Within r2SCAN+rVV10 with HSE06 band edges, Cd on Se's site in MgCdSe2 (P3m1) (site 1a at 0 0 0.63) is found to have an emission width at 300 K (hole capture at charge +1) of 0.39 eV.
Within r2SCAN with HSE06 band edges, B on O's site in monoclinic ZrO2 (P21/c) (site 4e at 0.43 0.17 0.66) (remark: further charges may be stable) is found to have an emission width at 300 K (hole capture at charge +1) of 0.60 eV.